Computed values

According to PBEsol on HSE06 geometries, Ca replacing Al complexed with a H interstitial defect in wurtzite AlN (charge +1, spin 1/2, about C1 symmetry, nucleus: Al with 4 N at 1.85 to 1.91 Å, 1.91 Å from the atom with the most spin) (remark: the isotropic part lacks core polarization) has a ²⁷Al Fermi contact coupling A_iso of -19.5 MHz and a ²⁷Al dipolar hyperfine coupling b (A∥ = a_iso + 2b) of 0.45 MHz.